DFT results

Ti$_{3}$Rh$_{2}$IrGa$_{3}$ in P$\bar{6}$2m by r2SCAN meta-GGA → states at the Fermi level per eV per atom of its element (Ti 3d) 0.62, states at the Fermi level per eV per atom of its element (Rh 4d) 0.35, states at the Fermi level per eV per atom of its element (Ir 5d) 0.12, states at the Fermi level per eV per atom of its element (Ga 4s) 0.012, states at the Fermi level per eV per atom of its element (Ga 4p) 0.18
C$_{16}$H$_{24}$Cu$_{3}$N$_{2}$O$_{22}$ in P$\bar{1}$ by r2SCAN+rVV10 → volume 9.0 Å³/atom